Calculated properties

formula, case, functional, remark, result
low-density amorphous InGaZnO4 (5.24 g/cm³), "In atom (neighbours O at 2.10, 2.12, 2.14, 2.20 and 2.23 Å; nearest metal Zn at 3.01 Å; 3.61 Å from the defect) at an O vacancy holding one H (charge 0; as H on metal; the missing O was bonded to 1 In, 1 Ga and 1 Zn; nearest metals Ga at 1.7 Å, Zn at 1.9 Å, Zn at 2.9 Å, In at 3.1 Å and In at 3.6 Å)", LAK on r2SCAN geometries, not checked against measurements; a learned potential made the glass; it may ionize in a larger cell; the isotropic part lacks core polarization, isotropic ¹¹⁵In hyperfine coupling 184 MHz; principal ¹¹⁵In hyperfine value (smallest in size) 183 MHz; principal ¹¹⁵In hyperfine value (middle in size) 183 MHz; principal ¹¹⁵In hyperfine value (largest in size) 186 MHz
amorphous In-Ga-Zn oxide (In:Ga:Zn = 2:3:1), "In atom (neighbours O at 2.09, 2.13, 2.14, 2.15 and 2.30 Å; nearest metal Ga at 3.18 Å; 4.09 Å from the defect) at an O vacancy (charge +1; the missing O was bonded to 1 In and 2 Ga; nearest metals Ga at 1.7 Å, In at 2.1 Å, Ga at 2.6 Å, Ga at 2.6 Å and Ga at 3.4 Å)", LAK on r2SCAN geometries, not checked against measurements; a learned potential made the glass; the isotropic part lacks core polarization; this form is never the stable one in HSE06, isotropic ¹¹⁵In hyperfine coupling 24.1 MHz; principal ¹¹⁵In hyperfine value (smallest in size) 23.6 MHz; principal ¹¹⁵In hyperfine value (middle in size) 23.8 MHz; principal ¹¹⁵In hyperfine value (largest in size) 24.8 MHz
"In-Ga-Zn oxide (amorphous, 2:1:1 metal atomic ratio)", metal with the most spin at an O vacancy (charge +1), LAK on r2SCAN geometries, not checked against measurements; a learned potential made the glass; the isotropic part lacks core polarization; such forms are almost never the stable ones; most sites may ionize in a larger cell, isotropic ¹¹⁵In hyperfine coupling (mean over 17 sites where that is In) 2428 MHz; isotropic ¹¹⁵In hyperfine coupling (lowest of 17 sites where that is In) 1203 MHz; isotropic ¹¹⁵In hyperfine coupling (highest of 17 sites where that is In) 4073 MHz; scatter (1σ) of the isotropic ¹¹⁵In hyperfine coupling (over 17 sites where that is In) 1003 MHz; isotropic ¹¹⁵In hyperfine coupling (mean over the 10 sites where it's bonded to 4 O) 2798 MHz; isotropic ¹¹⁵In hyperfine coupling (mean over the 7 sites where it's bonded to 5 O) 1900 MHz